Computed values

Within rev-vdW-DF2, the Mo2N(001) slab (β phase, Mo/N termination) with Mo(HF)(NH)F2 adsorbed (remark: some starts fell apart, so it may be short-lived) is found to have a shortest bond from adsorbate Mo to surface N of 2.02 Å, a shortest bond from adsorbate Mo to surface Mo of 2.54 Å, a shortest bond from adsorbate F to surface Mo of 2.11 Å, a shortest bond from adsorbate N to surface Mo of 2.16 Å, a longest Mo-F bond length within the adsorbate of 2.26 Å and a F-H bond length within the adsorbate of 1.05 Å.